Simulation summary

With PBE, we obtain for the barium strontium hafnium oxide BaSrHf2O6 (Fm-3m, cubic) a K_0 of 162 GPa.
Calculations on the rhenium tungsten oxide Re2WO9 (P-3m1, trigonal) with MACE-MPA-0 (machine-learned potential) yield a K_0 of 215 GPa.
Calculations on Cs2PbGeI6 (P4/m, tetragonal) with PBE yield a K_0 of 16 GPa.
Calculations on the sodium iron cadmium arsenide Na2FeCdAs2 (P-4m2, tetragonal) with SevenNet-0 (machine-learned potential) yield a K_0 of 24 GPa.
Calculations on the lithium indium tungsten oxide LiInW2O6 (Fm-3m, cubic) with PET-MAD-S 1.6 (machine-learned potential) yield a K_0 of 219 GPa.
Calculations on the zirconium hafnium titanium nitride ZrHf2TiN4 (Cm, monoclinic) with MACE-MPA-0 (machine-learned potential) yield a K_0 of 264 GPa.
Calculations on the lead zinc telluride PbZnTe2 (P63mc, hexagonal) with PET-OMat-S+D3(BJ) (machine-learned potential) yield a K_0 of 24 GPa.
With PBE+D3(BJ), we obtain for In2SeS (P-3m1, trigonal) a K_0 of 28 GPa.
With SevenNet-l3i5 (machine-learned potential), we obtain for diamond-cubic Ge a K_0 of 60 GPa. When it is measured, the bulk modulus is 77 GPa (experimental reference value).
With MACE-MPA-0 (machine-learned potential), we obtain for the titanium tantalum niobium carbide TiTaNbC3 (I4mm, tetragonal) a K_0 of 323 GPa.
Calculations on the Ru-Cu-Al compound RuCuAl4 (P4/mmm, tetragonal) with PBE yield a K_0 of 107 GPa.
Calculations on the Mn-Fe-Pt-Ga compound MnFePtGa (F-43m, cubic) with MACE-MPA-0 (machine-learned potential) yield a K_0 of 165 GPa.